DFT results

Crystal	System	Method	Remark	Intrinsic-atomic-orbital (IAO) charge of Si (ground state) [e]
SiO2-covered 4H-SiC(11-20)	Si atom (bonded to 3 O at 1.62 to 1.64 Å and 1 Si at 2.52 Å; 1.4 Å from the defect's centre; 3.1 Å into the amorphous SiO2 from the interface) at an O vacancy (charge 0; 2.2 Å into the amorphous SiO2 from the interface) in a stack	DFT-HSE06	one small model of the interface	1.44